Within DFT (PBE), LiZnP (F-43m) (+1% uniaxial strain along [001]) is found to have an elastic strain energy of 0.499 meV per atom and a uniaxial stress (tension positive) of 1.109 GPa.
Within PET-OMAD-S (machine-learned potential), ZnSiN2 (R3m) (+0.8% biaxial strain in the (0001) plane) is found to have an elastic strain energy of 1.523 meV per atom and a direction-averaged in-plane stress σ_ip (positive for tension) of 2.966 GPa.
Within PET-OMat-S (machine-learned potential), rhombohedral Bi₂RuFeO₆ (R3, no. 146) (biaxially strained by +2% in the (0001) plane) is found to have an elastic strain energy of 6.851 meV per atom and a direction-averaged in-plane stress σ_ip (positive for tension) of 4.141 GPa.
Within r2SCAN meta-GGA, trigonal Ga₂BAs₃ (P3m1, no. 156) (biaxially strained by +1% in the (0001) plane) is found to have an elastic strain energy of 2.210 meV per atom and a direction-averaged in-plane stress σ_ip (positive for tension) of 1.822 GPa.
orthorhombic HfReS₂Te₂ (Imm2, no. 44) (+2% biaxial strain in (001), no Poisson relaxation) was studied in PET-MAD-S 1.6 (machine-learned potential), where its elastic strain energy equals 6.923 meV per atom and its direction-averaged in-plane stress σ_ip (positive for tension) equals 2.165 GPa.
Within DFT (PBE), tetragonal ordered Ge₀.₅Si₀.₅S₂ (I-4, no. 82) (+3.6% strain along [110], no Poisson relaxation) is found to have an elastic strain energy of 3.145 meV per atom and a uniaxial stress (tension positive) of 1.107 GPa.
DyY (P-6m2) (+1.6% uniaxial strain along [0001]) was studied in PET-OMat-S (machine-learned potential), where its elastic strain energy equals 1.189 meV per atom and its uniaxial stress (tension positive) equals 0.755 GPa.
Cu (copper) (+1.6% uniaxial deformation along [110]) was studied in EAM (force field), where its elastic strain energy equals 1.073 meV per atom and its uniaxial stress (tension positive) equals 1.745 GPa.
rhombohedral ordered In₀.₂Al₀.₈N (R-3m, no. 166) (biaxially strained by -2.25% in the (0001) plane) was studied in SevenNet-l3i5 (machine-learned potential), where its elastic strain energy equals 17.91 meV per atom and its direction-averaged in-plane stress σ_ip (positive for tension) equals -14.25 GPa.
Within DFT (PBEsol), rhombohedral ordered CoGe₀.₂₅Si₀.₇₅ (R3, no. 146) (+1% uniaxial deformation along [11-20]) is found to have an elastic strain energy of 0.946 meV per atom and a uniaxial stress (tension positive) of 2.888 GPa.
Cu3TeS3Cl (R3m) (+3% shear strain between [1-100] and [11-20]) was studied in PET-OMat-S (machine-learned potential), where its elastic strain energy equals 1.419 meV per atom and its tangential stress equals 0.723 GPa.
Within GFN1-xTB (tight binding), monoclinic PtNi₃Si₄ (Pm, no. 6) (biaxially strained by -0.75% in the (001) plane) (remark: doubtful: it relaxed to a cell whose proportions differ from the given one's by over 8%) is found to have an elastic strain energy of 0.577 meV per atom and a direction-averaged in-plane stress σ_ip (positive for tension) of -0.749 GPa.
WMoSe4 (Pmmn) (-3% uniaxial strain along [001]) was studied in PBE+D3(BJ), where its elastic strain energy equals 10.88 meV per atom and its uniaxial stress (tension positive) equals -5.990 GPa.
Within MACE-MPA-0 (machine-learned potential), BaCrSb2 (I4/mmm) (-1.2% uniaxial strain along [100]) is found to have an elastic strain energy of 0.695 meV per atom and a uniaxial stress (tension positive) of -0.594 GPa.
Within SevenNet-0 (machine-learned potential), orthorhombic Ba₂FeNbO₆ (barium iron niobate) (Amm2, no. 38) (biaxially strained by -1.6% in the (001) plane) is found to have an elastic strain energy of 5.699 meV per atom and a direction-averaged in-plane stress σ_ip (positive for tension) of -4.169 GPa.
RbCl (Pm-3m) (+0.5% biaxial strain in the (110) plane) was studied in PET-OMat-S (machine-learned potential), where its elastic strain energy equals 0.143 meV per atom and its direction-averaged in-plane stress σ_ip (positive for tension) equals 0.140 GPa.
monoclinic PtNiGe₂ (P2₁/m, no. 11) (biaxially strained by -1.5% in the (001) plane) was studied in MACE-MPA-0 (machine-learned potential), where its elastic strain energy equals 3.404 meV per atom and its direction-averaged in-plane stress σ_ip (positive for tension) equals -2.263 GPa.
monoclinic ordered Hf₀.₅Ti₀.₅Si (P2₁/m, no. 11) (-1% uniaxial deformation along [010]) was studied in PET-OMat-S (machine-learned potential), where its elastic strain energy equals 0.839 meV per atom and its uniaxial stress (tension positive) equals -1.729 GPa.
cubic PbGe (F-43m, no. 216) (+0.8% uniaxial deformation along [111]) was studied in PET-OMAD-S (machine-learned potential), where its elastic strain energy equals 0.212 meV per atom and its uniaxial stress (tension positive) equals 0.290 GPa.
orthorhombic ordered Ta₀.₅Nb₁.₅AsBi (Pmm2, no. 25) (+1.5% uniaxial deformation along [001]) was studied in MACE-MPA-0 (machine-learned potential), where its elastic strain energy equals 1.005 meV per atom and its uniaxial stress (tension positive) equals 1.048 GPa.
tetragonal YInF₆ (P4/mmm, no. 123) (biaxially strained by -0.75% in the (110) plane) was studied in PET-MAD-S 1.6 (machine-learned potential), where its elastic strain energy equals 0.916 meV per atom and its direction-averaged in-plane stress σ_ip (positive for tension) equals -1.038 GPa.
Within DFT (PBEsol), monoclinic InGa₅N₆ (Cm, no. 8) (biaxially strained by -1% in the (001) plane) is found to have an elastic strain energy of 2.877 meV per atom and a direction-averaged in-plane stress σ_ip (positive for tension) of -3.423 GPa.
Within SevenNet-l3i5 (machine-learned potential), InGaCuO4 (R3m) (+2% uniaxial strain along [0001]) is found to have an elastic strain energy of 0.819 meV per atom and a uniaxial stress (tension positive) of 1.075 GPa.
Within DFT (PBEsol), monoclinic ordered Ge₀.₂₅Si₀.₇₅C (Cm, no. 8) (+1.5% shear deformation between [001] and [010]) is found to have an elastic strain energy of 1.398 meV per atom and a tangential stress of 2.751 GPa.
monoclinic ordered In₀.₅Ga₀.₅As₀.₅P₀.₅ (Cm, no. 8) (biaxially strained by -1% in the (010) plane) was studied in DFT (PBEsol), where its elastic strain energy equals 2.199 meV per atom and its direction-averaged in-plane stress σ_ip (positive for tension) equals -1.406 GPa.
tetragonal Fe₂Si₅ (P4/mmm, no. 123) (+3% biaxial strain in (001), no Poisson relaxation) was studied in DFT (PBE), where its elastic strain energy equals 25.08 meV per atom and its direction-averaged in-plane stress σ_ip (positive for tension) equals 9.339 GPa.
orthorhombic HfSnO₄ (Cmmm, no. 65) (-0.5% uniaxial deformation along [010]) was studied in PET-MAD-S 1.6 (machine-learned potential), where its elastic strain energy equals 0.401 meV per atom and its uniaxial stress (tension positive) equals -2.080 GPa.
Within SevenNet-l3i5 (machine-learned potential), orthorhombic ordered Sn₀.₂₅Si₀.₇₅ (Fmm2, no. 42) (biaxially strained by -1.5% in the (010) plane) is found to have an elastic strain energy of 3.981 meV per atom and a direction-averaged in-plane stress σ_ip (positive for tension) of -1.731 GPa.
rhombohedral CoNiTi₂O₆ (R3, no. 146) (+6.75% shear deformation between [1-100] and [11-20]) was studied in rigid-ion Morse (force field), where its elastic strain energy equals 14.76 meV per atom and its tangential stress equals 6.663 GPa.
Within SevenNet-l3i5 (machine-learned potential), hexagonal Ni₆As₂P (P-6, no. 174) (biaxially strained by +1.5% in the (0001) plane) is found to have an elastic strain energy of 0.402 meV per atom and a direction-averaged in-plane stress σ_ip (positive for tension) of -0.013 GPa.
Sr2TiNbO6 (I4/m) (+3% biaxial strain in the (001) plane) was studied in SevenNet-0 (machine-learned potential), where its elastic strain energy equals 18.13 meV per atom and its direction-averaged in-plane stress σ_ip (positive for tension) equals 7.084 GPa.
Within MACE-MPA-0 (machine-learned potential), tetragonal Ca₂TiSiO₆ (P4/mmm, no. 123) (-1.5% uniaxial deformation along [001]) is found to have an elastic strain energy of 2.009 meV per atom and a uniaxial stress (tension positive) of -4.159 GPa.